First-principles data

crystal & system & theory & remark & lowest-formation-energy charge state with the Fermi level at the valence band edge of amorphous ZrO2 [e] & thermodynamically stable charge state for EF at the a-ZrO2 CBM [e] \\
\hline
an O vacancy near the interface of amorphous ZrO2 on amorphous Al2O3 & 0.1 Å into the amorphous Al2O3 from interface 1 & HISS & one site in one model; shallow levels aren't counted; includes a wider rearrangement of the stack; a lower structure may be missing & 2 & -1 \\
O vacancy with added H near the amorphous ZrO2/amorphous SiO2 interface & at a depth of 0.3 Å in amorphous ZrO2 from interface 1 & TASK & one site in one model; shallow levels aren't counted; the passivant doesn't stay bonded at the defect; includes a wider rearrangement of the stack; its depth differs with its charge & 3 & -1 \\